[r2SCAN+rVV10] GaVS₂Se₂ (space group Pm): magnetic moment = 0.1 μ_B/atom
[PBE+D3(BJ)] Mg₆CuSn (space group Amm2), biaxially strained by +3% in the (001) plane: density of states N(E) averaged over approximately EF ± 0.2 eV = 0.356 states/eV per atom
[WC] fluorite-type barium chloride, under uniaxial strain of +1.5% in the [001] direction, other dimensions fixed (remark: doubtful): me* = 0.41 m_e
[PET-OMAD-S (machine-learned potential)] NbSiC₂ (space group P6₃mc), pressurized to 5 GPa: volume per atom = 12 A^3/atom
[GGA-PBEsol] Co₃NiCu₂ (space group Cm), uniaxial strain ε = +2% along [010]: magnetic moment = 0.9 μ_B/atom
[DFT-LDA] Al₂SeS (space group P-6m2) (remark: doubtful: it includes the strain energy of another functional's geometry): ΔHf = -0.9 eV atom⁻¹
[GGA-PBEsol] BiSb₃Se₃Te₃, isolated sheet (remark: doubtful): reciprocal of the direction-averaged inverse hole effective mass = 0.309 m_e
[GGA-PBE] CrSn₂ (space group P6₄22) (remark: not the ground state): ΔHf = 0.4 eV atom⁻¹
[PBE+U] InMnO₃ (space group P6₃/mmc), biaxially strained by -1.6% in the (0001) plane (remark: not the ground state): volume per atom = 12 A^3/atom
[GGA-PBE] rhombohedral bismuth ferrite (space group R3c): ΔHf = -1.2 eV atom⁻¹
[GGA-PBE] Ti₃PtSi₄ (space group Pm), uniaxial strain ε = +0.5% along [010]: lattice constant a = 4.954 angstrom, b = 3.750 angstrom, c lattice constant = 6.437 angstrom, density = 6.264 g/cm^3, mean nearest-neighbour distance = 2.483 angstrom, shortest Si nearest-neighbour distance = 2.443 angstrom
[r²SCAN] Ta₃NbC₄ (space group Cmmm): density of states N(E) averaged over approximately EF ± 0.2 eV = 0.316 states/eV per atom